| Formula | Space group | Case | Method | Remark | Result |
|---|---|---|---|---|---|
| Ga vacancy with added H near the interface of amorphous SiO2 on β-Ga2O3(-201) | - | 2.5 Å into the β-Ga2O3 from interface 1 | hybrid DFT (HSE06) | one site in one model; not checked against measurements | dissociation energy for release of a free H atom, defect charge q = -1 in both initial and final states 4.22 eV; dissociation energy for release of a free H atom, defect charge q = -2 in both initial and final states 5.22 eV; binding energy (positive if bound) relative to a free H atom (Fermi level at the CBM of β-Ga2O3) 3.51 eV |
| amorphous InGaZnO4 | - | O atom (of those within 4 Å) whose 1s level changes most at an O vacancy (charge +2) | LAK with a full core hole on r²SCAN geometries | such values missed their lab check; a learned potential made the glass; some sites include a lasting rearrangement of the glass | ΔE_centroid(O K-edge), defect minus pristine at the same atom, mean of 11 sites bonded to 1 In, 1 Ga and 2 Zn -0.15 eV |
| F-terminated amorphous HfO₂ (6.7 F nm⁻²) | - | Cl atom (bonded to Si, and to Hf of the surface) of intact adsorbed SiMe3Cl, coverage 0.84 per nm² | HSE06 ΔSCF on r²SCAN+rVV10 geometries | not checked against measurements; one small patch, and a learned potential made the glass; the surface is metastable, as it has a lower form | Cl 2p3/2 binding energy shift relative to Cl bonded to Si in gas-phase trimethylchlorosilane 0.48 eV |
| α-cristobalite SiO2(101) with 4.9 single silanols per nm² | - | C atom (bonded to 3 H and Ga; one of 2 alike) of intact adsorbed GaMe2(OiPr), coverage 0.61 per nm² | HSE06 ΔSCF on r²SCAN+rVV10 geometries | its lab check passed, but had no case like this | C 1s binding energy (referenced to the vacuum level of the adsorbate-free surface, calibrated to one measured line) 289.28 eV |
| 4H-carborundum | P6₃mc | As-on-Si substitution neighboring a Cl-on-C substitution, 4H polytype, charge -1, spin 1/2, on the hexagonal site of C and the hexagonal site of Si, about C1 symmetry, nucleus: Si with 4 C at 1.88 to 1.89 Å, 2.67 Å from the atom with the most spin | hybrid DFT (HSE06) | - | spin-up minus spin-down electron count in the atom's Voronoi cell 0.059 electrons; s-projected spin magnetization within the atom's PAW sphere 0.003 electrons; net p-electron spin within the atom's projector augmented-wave sphere 0.002 electrons; Nd↑ − Nd↓ in the atom's PAW sphere 0.014 electrons |
| Si₂₂C₂₂O₃₃H₆₆ model of organosilicate glass (SiCOH) with a methyl-to-silicon ratio of 1 | - | reaction Si-CH3 + HBr → Si-Br + CH4 of one molecule with one Si-CH3 bond, at one 1.84 Å bond picked as typical, with the attacked Si bonded to 3 O and 1 C, and the leaving C to 3 H and 1 Si at angles of 109°, 112° and 112° to the bond, at the transition state | r²SCAN+rVV10 | the glass is a bond-switching model | imaginary frequency (rest of the glass fixed) 147 1/cm; r(Si_attacked–C_leaving) 2.34 Å; distance between the attacked Si and the Br of the molecule 2.99 Å; d(Br_molecule–H_transferred) 2.14 Å; C···H distance (leaving atom to transferred atom) 1.17 Å |
| c-elemental silicon | - | substitutional Bi dopant neighboring a substitutional S dopant, charge 0, spin 1/2, about Cs symmetry, nucleus: Bi with 3 Si at 2.62 Å, part of the defect, 3.82 Å from the atom with the most spin | r²SCAN on HSE06 geometries | probably depends on the cell's size | spin-up minus spin-down electron count in the atom's Voronoi cell 0.006 electrons |
| zircon (ZrSiO₄) | - | Pb-on-Si substitution | G₀W₀@r²SCAN + r²SCAN relaxation energies | spin-orbit coupling matters here, and is left out; a charge may not be stable; the host's gap may be too narrow; not converged with the cell's size; not checked against measurements | acceptor level (-/0) above Ev 4.25 eV; double acceptor level (2-/-) above Ev 4.21 eV |